compound; symmetry; system; method; remark; result
NbPtAl2; #123; -; GGA-PBEsol; without LO-TO splitting; top optical phonon 342 cm⁻¹
Y2CuO2; #139; -; GGA-PBEsol; -; bulk modulus 82 GPa
La2Mn2O3Te2; #139; -; Hartree-Fock; -; net moment 0.0 μB per atom
Mg3ZnO4; P-43m; at 4 GPa; HSE; -; computed band gap 4.5 eV
Sn2TiSe6; #148; -; r2SCAN+D3(BJ); -; energy of formation -0.7 eV per atom
GeSn5C2; #25; -; r²SCAN; -; "density 6.166 g/cm³; mean distance to the nearest neighbour 2.429 Å; lattice constant a 3.463 Å; lattice constant b 3.519 Å; lattice constant c 15.25 Å; mean distance from the Sn site to its first shell of neighbours 2.681 Å"
C5Si3; #38; -; GGA-PBEsol; without LO-TO splitting; top optical phonon 962 cm⁻¹
HfTaNb2C2; #156; -; r²SCAN; -; volume 15 Å³ per atom
Ba2SrNa; #99; -; PET-MAD-S 1.6 (machine-learned potential); -; bulk modulus 8 GPa
Nb2SnSe6; #164; -; HSE06+D3(BJ); -; lowest optical phonon at the zone centre (negative if imaginary) 28.82 cm⁻¹
NaRa2O6Br; #225; -1% biaxial strain in the (001) plane; LAK; -; volume 15 Å³ per atom
Mg3Hg2Te5; #160; at 2 GPa; PET-MAD-S 1.6 (machine-learned potential); without LO-TO splitting; top optical phonon 298 cm⁻¹
KRbTl2O2; #8; -; r²SCAN; without LO-TO splitting; top optical phonon 371 cm⁻¹
Si2C3; I-4m2; -; GGA-PBEsol; -; computed smallest direct gap 1.433 eV
Sc4HfTiIr6; #12; -; SG4; -; energy of formation -0.9 eV per atom
Ca2CuAuO4; #123; -; HSE; -; bulk modulus 113 GPa